DFT results

At the PBEsol on HSE06 geometries level, the C_Si-Sb_Si complex in diamond cubic Si [Fd-3m, no. 227] (charge 0, spin 1/2, about C3v symmetry, nucleus: Si with 1 C at 1.94 Å and 3 Si at 2.36 to 2.41 Å, 1.94 Å from the atom with the most spin, mean of 3 alike) (remark: the isotropic part lacks core polarization) shows an isotropic ²⁹Si hyperfine coupling a of 3.28 MHz and an axial ²⁹Si hyperfine coupling b (A∥ = a + 2b) of -0.51 MHz.